Calculations on MoO$_2$Cl$_2$ on the fluorinated rutile GeO$_2$(110) surface carrying 5.6 terminal and 5.6 bridging F atoms per nm² (molecular adsorption, coverage 0.93 nm⁻²) with r2SCAN+rVV10 (remark: at best metastable, as a reacted form is lower in r2SCAN+rVV10) yield a shortest adsorbate-surface Mo(ads)···F(surf) contact (non-bonded) of 2.94 Å, a largest Δr(Mo–O) upon adsorption of 0.006 Å and a largest Δr(Mo–Cl) upon adsorption of 0.004 Å.

Calculations on Zn on Al's site near the interface of amorphous Al2O3 on amorphous InGa3Zn2O8 (1.5 Å into the amorphous Al2O3 from interface 1, at a site bonded to 4 O) with DFT-HSE06 (remark: one site in one model; this method missed its lab check) yield an isotropic HFCC (17O) of the atom with the largest spin population, charge state 0 of -51.5 MHz.

With optB88-vdW on rev-vdW-DF2 geometries, we obtain for an ordered monolayer of the phosphonic acid C12H27O3P (R-PO(OH)2 → RPO3H* + ½ H2, R = dodecyl) on uncoated θ-TaN(0001) whose outermost layer is Ta (surface density 4.48 molecules per nm², 1 in each cell) (remark: not checked against measurements; the uncoated surface has a lower, rebuilt form) a ΔE$_{rxn}$ per molecule (vs uncoated surface + gas, negative if favourable) of -4.60 eV.

With DFT-HSE06, we obtain for the Zr-F pair (Zr$_\text{Si}$–F$_\text{i}$) in α-quartz silicon(IV) oxide (space group P3$_2$21) (lowest-energy configuration for each charge state) (remark: not checked against measurements) an algebraically smallest eigenvalue of P$_{ij}$, the elastic dipole tensor, in the -1 charge state with E$_F$ at the valence-band edge (positive if the crystal expands) of 4.3 eV, a median eigenvalue of P$_{ij}$ for q = -1 and E$_F$ = E$_v$ (positive = lattice expansion) of 7.4 eV and a P$_1$ in the -1 charge state for E$_F$ = E$_v$ (elastic dipole principal values ordered P$_1$ ≥ P$_2$ ≥ P$_3$, positive for dilatation of the crystal) of 17.3 eV.

Calculations on the reaction Ni(CH2CHCH2)(Cp)* → Ni(Cp)* + CH2CHCH2* on Si-terminated NiSi2(111) precovered with 15.6 Ni per nm² (surface cell area 1.15 nm²) with harmonic transition-state theory on rev-vdW-DF2 (remark: this method missed its lab check on clean surfaces' barriers; DFT didn't follow the whole path) yield a log10 k$_{fwd}$ (s⁻¹) at 200 °C of 5.4, a log10 k$_{fwd}$ (s⁻¹) at 300 °C of 6.8, a log10 k$_{fwd}$ (s⁻¹) at 400 °C of 7.8, a base-10 logarithm of the per-site reverse rate constant in s⁻¹ at 300 °C and unit coverages of 3.9 and a log10 of the probability of reaction per surface impingement from the gas at 300 °C of 0.0.

Calculations on an O atom (bonded to 1 In and 2 Ga at 1.85 to 2.06 Å) in amorphous In-Ga-O with In:Ga = 1:2 (non-defective cell, melt-quench realization 3) with DFT-r2SCAN (remark: such values missed their lab check; a learned potential made the glass) yield a nuclear quadrupole coupling constant C_Q of ¹⁷O of 5.30 MHz and a quadrupole asymmetry parameter η of 0.17.

With rev-vdW-DF2//r2SCAN+rVV10, we obtain for the reaction O-H* + Zr(NEtMe)4 → O-Zr(NEtMe)3* + HNEtMe (first ligand exchange) on a-InGaZnO$_4$ (6.9 OH/nm²) (1.16 nm² supercell) (remark: not checked against measurements; one patch of a glass that a learned potential made; the path is probably at a poor site) a ΔE from infinitely separated reactants to infinitely separated products of -1.87 eV, a ΔE$_{rxn}$ from separated reactants to products still adsorbed on the surface of -1.94 eV and an energy cost of releasing the product molecule from the surface into the gas phase of 0.07 eV.

With optB88-vdW//rev-vdW-DF2, we obtain for NH$_2$/Ni$_2$Al$_3$(10$\bar{1}$1) adlayer system with Al termination (surface cell area 1.21 nm²) (remark: not checked against measurements; the surface itself rearranges; at best metastable in rev-vdW-DF2) a ΔE$_f$ per adsorbate at 14.9 nm^-2 vs. NH$_3$(g) and H$_2$(g), mean of -0.39 eV.

With RPBE ΔSCF on r2SCAN+rVV10 geometries, we obtain for a C atom (bonded to 3 H and Pt; one of 2 alike) of intact adsorbed Pt(MeCp)Me3 on clean RuAl(110) (at a coverage of 1.00/nm²) (remark: not checked against measurements; partly dissociated, with a bond stretched by over 18%; at best metastable, as a reacted form is lower) a C 1s BE shift (adsorbate-free surface WF added, ref. C bonded to 3 H and Pt in MeCpPtMe3 gas) of -1.38 eV.

Calculations on a Zn atom (bonded to 5 O; 3.04 Å from the defect) at interstitial H (charge -1; as H on metal; nearest metals Zn at 1.7 Å, Zn at 1.7 Å, Zn at 2.6 Å, Zn at 2.7 Å and Zn at 3.0 Å) in amorphous 2:1:3 indium-gallium-zinc oxide with LAK on r2SCAN geometries (remark: such values missed their lab check; a learned potential made the glass; usually not the lowest form at this charge; includes a lasting rearrangement of the glass) yield a ⁶⁷Zn quadrupole coupling constant (C_Q) of -10.8 MHz.

With rev-vdW-DF2, we obtain for (CH₃)₂NNH₂* on C₂H₅-precovered Ru(0001), 4.9 C₂H₅ nm⁻² (simulation cell of 1.02 nm² in the surface plane) (remark: the layer has a lower arrangement that the search missed; the search may have missed a lower arrangement of the layer) a net atoms-in-molecules (AIM) charge of the adsorbate of 0.08 e, a ΔWF on adsorption of -0.56 eV and a highest harmonic vibrational frequency of the adsorbate of 3307 cm^-1.

Calculations on Au on Ga's site in beta-Ga2O3 (space group C2/m) (charge +1, spin 1/2, on the Ga site with 6 O at a mean 2.00 Å, about C1 symmetry, nucleus: Ga with 6 O at 1.91 to 2.19 Å, 3.17 Å from the atom with the most spin) with r2SCAN on HSE06 geometries yield a nuclear quadrupole coupling constant (NQCC) of gallium-69 of 16.3 MHz and an integrated spin magnetization in the atom's Voronoi volume of -0.002 electrons.

With HSE06 on r2SCAN geometries, we obtain for an O atom (bonded to 2 In and 2 Zn; 3.44 Å from the defect) at an O vacancy (charge 0; the missing O was bonded to 4 Zn; nearest metals Zn at 1.4 Å, Zn at 1.6 Å, Zn at 1.7 Å, Zn at 2.3 Å and Zn at 3.1 Å) in amorphous In-Zn-O with In:Zn = 1:2 (remark: such values missed their lab check; a learned potential made the glass) a nuclear quadrupole coupling constant C_Q of ¹⁷O of 1.85 MHz.

Calculations on In on Hf's site next to Ta on Hf's site in monoclinic HfO2 (space group P21/c) (charge +1, spin 1/2, about C1 symmetry, nucleus: Hf with 7 O at 2.03 to 2.20 Å, 2.14 Å from the atom with the most spin) with r2SCAN on HSE06 geometries yield an integrated spin magnetization in the atom's Voronoi volume of -0.015 electrons.

With ωB97M(2) with measured sublimation enthalpies, we obtain for the reaction 3 WOF4(g) + 3/2 (CH3)2NNH2(g) → W(s) + 2 WF6(g) + 3 CO(g) + 6 H2(g) + 3/2 N2(g) (remark: the same calculation in ωB97M-V missed its lab check) an enthalpy of reaction at 298 K of 4.18 eV.

With transition-state theory on r2SCAN+rVV10, we obtain for a single osmium atom on the (110) face of copper (remark: this method missed its lab check on barriers; the adatom is metastable, as it's lower once it enters or rearranges the surface; the prefactor is assumed, and may be tenfold off) a Γ$_{ex}$ per path for adatom exchange with a surface atom at 25 °C of 3.1e+07 s⁻¹, a Γ$_{ex}$ per path for adatom exchange with a surface atom at 100 °C of 4.5e+08 s⁻¹, a Γ$_{ex}$ per path for adatom exchange with a surface atom at 250 °C of 1e+10 s⁻¹ and a Γ$_{ex}$ per path for adatom exchange with a surface atom at 400 °C of 6.3e+10 s⁻¹.

With PBEsol (partly with r2SCAN force constants) + T-matrix and Boltzmann transport, we obtain for an interstitial Na atom (Na$_\text{i}$) in zincite (zinc monoxide) (q = +1, n$_{def}$ = 1 × 10²⁰ cm⁻³, no scattering by free carriers) (remark: the same calculation in r2SCAN missed its lab check on dopants that give free carriers; the defect's scattering is probably a little low) a mean phonon-defect scattering rate τ⁻¹ at 1.5 THz from the force-constant perturbation V$_K$ alone of 2.7 ns⁻¹, a mean phonon-defect scattering rate τ⁻¹ at 2 THz from the force-constant perturbation V$_K$ alone of 13 ns⁻¹, a mean phonon-defect scattering rate τ⁻¹ at 3 THz from the force-constant perturbation V$_K$ alone of 61 ns⁻¹ and a mean phonon-defect scattering rate τ⁻¹ at 4 THz from the force-constant perturbation V$_K$ alone of 84 ns⁻¹.

With LAK on r2SCAN geometries, we obtain for an O atom (bonded to 1 In and 3 Zn; 2.67 Å from the defect) at interstitial H (charge -1; as H on metal; nearest metals Zn at 1.6 Å, Zn at 1.8 Å, Zn at 2.2 Å, Zn at 3.3 Å and Zn at 3.3 Å) in amorphous In-Zn-O with In:Zn = 1:5 (remark: such values missed their lab check; a learned potential made the glass; usually not the lowest form at this charge; includes a lasting rearrangement of the glass) a nuclear quadrupole coupling constant C_Q of ¹⁷O of -2.90 MHz.

Calculations on an interstitial Pt atom (Pt$_\text{i}$) in Mg$_3$CdTe$_4$ (space group P$\bar{4}$3m) (chemically ordered alloy, elemental reservoirs (Δμ$_i$ = 0 for all species)) with DFT-HSE06 (remark: a lower state may be missing; a hybrid suits this metal reservoir poorly; not checked against measurements) yield a formation energy ΔE$_f$ with the Fermi level at the center of the bandgap of 0.87 eV, a lowest-formation-energy charge state at midgap of 0.00 e, a ΔE$_f$(q = +2) with the Fermi energy at the VBM of 0.18 eV, a ΔE$_f$(q = +1) with the Fermi energy at the VBM of 0.23 eV and a ΔE$_f$(q = 0) with the Fermi energy at the VBM of 0.87 eV.

With r2SCAN on HSE06 geometries, we obtain for the Ge-O pair (Ge$_\text{Al}$–O$_\text{i}$) in α-aluminium oxide (space group R$\bar{3}$c) (charge 0, spin 1/2, about C1 symmetry, nucleus: O with 1 O at 1.85 Å and 3 Al at 1.85 to 2.01 Å, part of the defect and with the most spin) (remark: this charge is never the stable one) a ¹⁷O quadrupolar coupling constant C$_Q$ of -6.36 MHz and an integrated spin magnetization in the atom's Voronoi volume of 0.502 electrons.

Calculations on the cleavage of Al(CH$_3$)$_2$Cl* into Al(CH$_3$)$_2$* and Cl* on the (111) face of Al/Sc-terminated Al$_3$Sc predosed with 2.5 Me-amd per square nanometre (2.03 nm² cell, Me-amd: N,N'-dimethylacetamidinate) with harmonic transition-state theory on r2SCAN+rVV10//rev-vdW-DF2 (remark: the same calculation in rev-vdW-DF2 missed its lab check on clean surfaces' barriers; may be too fast, as any rise to the separated fragments isn't counted) yield a log10 k$_{fwd}$ (s⁻¹) at 200 °C of 9.4, a log10 k$_{fwd}$ (s⁻¹) at 300 °C of 9.9, a log10 k$_{fwd}$ (s⁻¹) at 400 °C of 10.2 and a log₁₀ of the reaction probability per gas-surface collision at 300 °C, without blocking by the layer of 0.0.

Calculations on random vacancies on the Co sublattice of dicobalt silicide (Co$_2$Si) (space group Pnma) (5% of Co sites or 3.1 defects per 100 total sites, initial magnetic moments parallel) with DFT-PBEsol yield a root mean square deviation (RMSD) of atomic positions from the lattice sites of 0.07 Å and a max. principal strain vs. ideal crystal of equal volume, any cell, ±2 % points of 0.7 %.

Calculations on As on Si's site next to Zn on Si's site in diamond cubic Si (space group Fd-3m) (net spin 1 μB at charge 0 and 0 μB at charge -1) with DFT-HSE06 (remark: such values missed their lab check) yield an E$_{rel}$ (q = 0, from the q = -1 geometry) of 0.10 eV, a Huang–Rhys S of the final charge state 0 after a vertical transition at the geometry of charge state -1 of 4.5, an effective phonon energy ħΩ in charge state 0, along the 0/-1 configuration coordinate of 23 meV, an E$_{rel}$ (q = -1, from the q = 0 geometry) of 0.15 eV, a Huang–Rhys S of the final charge state -1 after a vertical transition at the geometry of charge state 0 of 5.5 and an effective phonon energy ħΩ in charge state -1, along the 0/-1 configuration coordinate of 27 meV.

Calculations on Rh(CH2CHCH2)3 adsorbed on Rh(111) precovered with 5.1 H per nm² (1.57 nm² cell) with rev-vdW-DF2 yield a d$_{min}$(Rh_ads-Rh_surf) of 2.94 Å, a nearest-neighbour H_ads–Rh_surf distance of 1.94 Å and a d(Rh–H) in the adsorbate of 1.81 Å.